Calculated properties

Calculations on Pt2InP in Pmn21, #31 (+2% uniaxial strain along [001]) with PBEsol yield a density of electronic states g(E) within roughly 0.2 eV on either side of the Fermi level of 0.305 states/eV per atom, a strain energy E_s of 2.865 meV atom⁻¹ and a uniaxial stress (tension positive) of 2.691 GPa. With PBEsol, we obtain for a sheet of ReW2S3Se3 a density of electronic states g(E) within roughly 0.2 eV on either side of the Fermi level of 0.705 states/eV per atom.